First-principles data

Formula & Space group & Case & Theory & Remark & IP [eV] \\
\hline
In2AlP3 & Cmc21 & (110) facet, film thickness 8.0 Å & PBEsol & - & 5.54 \\
CsGeBiBr6 & P312 & (11-20) surface, 7.3 Å film & r2SCAN & - & 6.95 \\
ordered Mg0.5Zn0.5S & Pnma & (010) facet, film thickness 7.3 Å & r2SCAN+D3(BJ)-ATM & doubtful: the cells may differ in a second way, such as a distortion that only some of them made, so their differences needn't come from the stated change & 6.45 \\
potassium chromium disulfide & P-3m1 & (10-10) facet, film thickness 6.2 Å & r2SCAN & - & 4.57 \\
SbGaSe2Te & Pm & sheet, 2-layer & r2SCAN+D3(BJ) & doubtful & 5.77 \\
BiAlO3 & Pcca & (001) facet, film thickness 9.8 Å & SOGGA & - & 5.17 \\
LuYO4 & - & (010) film, about 7 Å thick (on the ordered crystal's own axes) & HSE12 & - & 5.56 \\
B2NP & R3m & (11-20) facet, film thickness 5.8 Å & PBEsol & - & 5.15 \\
Ti2VSn2S10 & C2/m & sheet, layer number N = 1 & r2SCAN & - & 6.49 \\
K2CdCl4 & C2/m & (100) facet, film thickness 17.2 Å & HISS & - & 7.47 \\
ScAgSnS3 & Cmcm & (010) facet, film thickness 6.8 Å & HSE06 & - & 5.70 \\
Sr2SnI6 & C2/m & sheet, 1 layer & r2SCAN+D3(BJ) & - & 6.32 \\
In2Ga2N3As & P3m1 & (11-20) facet, film thickness 7.1 Å & PBEsol & - & 5.01 \\
zinc tungstate & P21/c & (010) facet, film thickness 7.0 Å & GAM & - & 7.09 \\
ordered AlAs0.25Sb0.75 & P3m1 & (11-20) facet, film thickness 10.6 Å & HSE06 & - & 5.39 \\
ordered In1.5Al0.5O3 & P-6m2 & (11-20) facet, film thickness 3.4 Å & r2SCAN & - & 6.80 \\
WSTe & - & neutral sulfur antisite on the tungsten site (6-fold site) in a sheet, simulation box of 36 atoms & r2SCAN-L & - & 4.80 \\
Ag3AsSe4 & Pmn21 & (100) facet, film thickness 8.0 Å & LDA & - & 5.13 \\
CaZnP & C2/m & (001) facet, film thickness 12.5 Å & PBEsol & - & 2.99 \\
In5PAsSb3 & Imm2 & (010) facet, film thickness 8.9 Å & LDA & - & 4.76 \\
Sr2SnO2S2 & C2/m & (010) facet, film thickness 7.6 Å & PBEsol & - & 4.73 \\
ordered GaTe0.5S0.5 & - & neutral sulfur-site vacancy in a sheet, simulation box of 32 atoms & HSE06 & - & 5.66 \\
sodium monophosphide & P212121 & (001) facet, film thickness 10.0 Å & LDA & - & 2.84 \\
LiSb3O4Cl2 & Amm2 & (110) facet, film thickness 7.5 Å & HSE06 & - & 6.74 \\
BaMnP2S8 & P-3 & (11-20) facet, film thickness 8.7 Å & r2SCAN+rVV10 & doubtful: the cell isn't fully relaxed & 5.91 \\
Pb3Sn2S4Se & I4mm & (100) facet, film thickness 4.2 Å & optB88-vdW & - & 4.76 \\
Cs2RbI3 & Immm & (100) facet, film thickness 5.3 Å & HSE12s & - & 6.06 \\
InSb2Se & P-1 & (100) facet, film thickness 8.0 Å & BLYP & - & 4.54 \\
SrNiH6 & R-3m & (11-20) surface, 4.7 Å film & r2SCAN & - & 6.01 \\
Sr2PtH6 & Cmce & (110) surface, 7.7 Å film & optB88-vdW & - & 3.87 \\
ScAgSe2 & P212121 & (100) facet, film thickness 7.9 Å & HISS+SOC & - & 6.45 \\
ordered InAs0.4Sb0.6 & Imm2 & (100) facet, film thickness 9.0 Å & PBEsol+D3 & - & 4.66 \\